DFT results

[r²SCAN+U+rVV10] Mn₂GeI₆ (space group P3̄1m): volumetric mass density = 5.04 g/cm³, energy above the convex hull of competing phases = 0 meV per atom
[r2SCAN] Hf3Tc2Pd (space group P4/mmm): volumetric mass density = 13.25 g/cm³, energy above the convex hull of competing phases = -23 meV per atom, cohesive energy = 6.62 eV per atom, electronic DOS g(E_F) = 0.26 per eV per atom